{"formula": "hydroxylated wz-ZnO(0001) (5.6 μ-OH nm⁻²)", "case": "surface Zn atom (bonded to 4 O, and to O of the adsorbate; 1.1 Å below the adsorbate-free surface's top heavy atom; one of 2 alike) beside the adsorbed product of the step OH* + EtOH → OEt* + H2O, coverage 0.92 per nm²", "xc": "r2SCAN ΔSCF on r2SCAN+rVV10 geometries", "remark": "the slab has an unscreened polarization field; the product may have lower forms", "relaxation contribution to the Zn 2p3/2 chemical shift with respect to the substrate peak [eV]": 0.29}